Simulation summary

## chlorine interstitial in low-density a-InGaZnO₄ with a density of 4.75 g cm⁻³, site optimized at q = -1 to chloride, Cl bound to Zn, In and In neighbors at 2.28, 2.83 and 2.98 Å respectively, εF at the CBM, Cl chemical potential from ½Cl₂
HISS results
remark: a learned potential made the glass; not checked against measurements; one site in one model
formation energy of the defect in the -1 charge state: -2.34 eV

## Zn(C₂H₅)(ads) on Mo(110)
r²SCAN+rVV10//rev-vdW-DF2 results
remark: the same calculation in rev-vdW-DF2 missed its lab check
formation energy relative to Zn(s), CH₄(g) and H₂(g): 0.98 eV

## F on O's site in amorphous In-Zn oxide (In:Zn = 2:1), at an O site originally bonded to In at 2.09 Å, In at 2.22 Å, In at 2.25 Å, Zn at 2.47 Å, Fermi level at the conduction band minimum, against ½F2 and ½O2
DFT-r2SCAN results
remark: a learned potential made the glass; not checked against measurements; one site in one model; includes a lasting rearrangement of the glass
formation energy of the defect in the +1 charge state: -1.84 eV

## interstitial F in amorphous In-Ga-Zn oxide (In:Ga:Zn = 1:4:1), at a site where it rests at charge -1 as a fluoride ion, with F bonded to Ga at 1.96 Å, Zn at 2.11 Å, Fermi level at the conduction band minimum, against ½F2
DD-PBE0 results
remark: a learned potential made the glass; not checked against measurements; one site in one model
formation energy of the defect in the -1 charge state: -3.59 eV

## cyclo-[C(C(C)(CH₂))CHCC(C)CHCH] on Ru(101̄1)
RPBE//rev-vdW-DF2 results
remark: the same calculation in rev-vdW-DF2 missed its lab check
formation energy relative to CH₄(g) and H₂(g): 13.02 eV

## cyclo[CH(SiI2)CHCHCHCH] adsorbed on Ni/Si-terminated NiSi(010) (axes b < a < c)
r²SCAN+rVV10//rev-vdW-DF2 results
remark: the same calculation in rev-vdW-DF2 missed its lab check; a bond is so stretched that an adsorbate may be little more than its pieces
formation energy ΔEf with respect to gaseous HI, SiH₄, CH₄ and H₂: 1.53 eV

## interstitial-type H defect near the boundary of non-crystalline HfO₂ on non-crystalline Al₂O₃, on the a-HfO₂ side, 2.3 Å from interface 2, bonds: 1 O at charge +1, 2 Hf at charge -1, Fermi level at the valence band maximum of a-HfO₂, chemical potential from H₂ molecules
DFT-r2SCAN results
remark: one site in one model; its depth differs with its charge; not checked against measurements
formation energy, charge state -1: 3.26 eV

## CH₂ on Si-terminated CoSi₂(111) with 5.4 Cl atoms per nm² preadsorbed, slab area 1.12 × 10⁻¹⁴ cm² per cell
r²SCAN+rVV10//rev-vdW-DF2 results
remark: the same calculation in rev-vdW-DF2 missed its lab check on clean surfaces; the surface itself rearranges; the layer rearranges into a lower form than its reference
formation energy relative to CH₄(g) and H₂(g): 0.84 eV
weakening of adsorption relative to the clean surface (positive if weaker): 0.08 eV

## NiI(ads) on Ni(111)
RPBE//rev-vdW-DF2 results
remark: the same calculation in rev-vdW-DF2 missed its lab check
formation energy relative to Ni(s), HI(g) and H₂(g): -0.46 eV

## N dopant at the O site of amorphous Ga-Zn-O with cation ratio Ga:Zn = 2:1, in place of an O atom that was bonded to Ga at 1.81 and 1.88 Å and Zn at 1.99 Å, Fermi level at the bottom of the conduction band, with 1/2 N₂ and 1/2 O₂ as references
DD-PBE0 results
remark: a learned potential made the glass; not checked against measurements, and a related check on crystals missed; one site in one model
formation energy of the defect in the +1 charge state: 6.86 eV
formation energy of the defect in the -1 charge state: 3.04 eV

## amorphous In-Ga-O (In:Ga = 3:1) containing one interstitial O₂ molecule, next to a cavity, relaxed structure at charge 0: triplet O₂ bound to In through one O at 2.64 Å, second O not metal-bound, EF at CBM, vs. O₂(g)
DFT-HSE06 results
remark: a learned potential made the glass; not checked against measurements, and a related check on crystals missed; without dispersion; one site in one model
formation energy of the defect in the 0 charge state: 1.73 eV
formation energy of the defect in the -1 charge state: 1.22 eV
formation energy of the defect in the -2 charge state: 1.03 eV

## HCOO adsorbed on Ir(111) precovered with 1.9 (MeCp) per nm², 1.61 nm² cell
rev-vdW-DF2 results
remark: this method missed its lab check on clean surfaces
formation energy E_f with respect to gaseous H₂O, CH₄ and H₂: 1.16 eV

## Rh(cyclo[CCHCHCHCH])(CH2CHCHCH2) adsorbed on Rh(211)
RPBE//rev-vdW-DF2 results
remark: the same calculation in rev-vdW-DF2 missed its lab check
formation energy relative to Rh(s), CH₄(g) and H₂(g): 9.93 eV

## interstitial F in a non-crystalline In-Ga-Zn mixed oxide (In:Ga:Zn = 1:3:6 by moles of metal), site where it relaxes to a fluoride ion in charge state -1, F coordinated to two Ga atoms at 1.91 and 2.02 Å, EF at the CBM, relative to ½F₂
HISS results
remark: a learned potential made the glass; not checked against measurements; one site in one model
formation energy of the defect in the -1 charge state: -4.03 eV

## RhH(PF₃)₃ on the Al/Rh-terminated (110) surface of RhAl
optB88-vdW//rev-vdW-DF2 results
remark: the same calculation in rev-vdW-DF2 missed its lab check; some starts fell apart, so it may be short-lived
E_f (vs. Rh(s), HF(g), PH₃(g), H₂(g)): -8.48 eV

## COH on the Ru/Si-terminated CsCl-type RuSi(110) surface
r²SCAN+rVV10//rev-vdW-DF2 results
remark: the same calculation in rev-vdW-DF2 missed its lab check
formation energy E_f with respect to gaseous CH₄, H₂O and H₂: 2.24 eV